With PBE, we obtain for full-Heusler TiFe2Sn (-1.5% biaxial strain in the (001) plane) (remark: doubtful) a density of states N(E) averaged over approximately EF ± 0.2 eV of 0.123 states/eV per atom. Calculations on In2GaAlP4 (space group P-42m) with PBE yield a calculated VBM–CBM gap of 1.15 eV. As measured, Al0.25Ga0.25In0.5P (alloy, F-43m) has a band gap of 2.25 eV (disordered alloy, at direct-indirect crossover composition).